Computed values

[rev-vdW-DF2] α-quartz SiO2(0001) with 9.7 geminal silanols per nm², band of the Si-O stretch of OH bonded to Si (the higher in wavenumber of 2 such; one mode per cell), 1.4 nm² cell (remark: such values missed their lab check in r2SCAN+rVV10): harmonic wavenumber = 922 cm-1
[RPBE at r2SCAN's lattice] c-silicon, Te_Si-F_i pair, charge +1, C3v symmetry, local vibrational mode: the only one, mainly a stretch of Si-F: harmonic wavenumber (64-site cell, one k-point) = 549 cm-1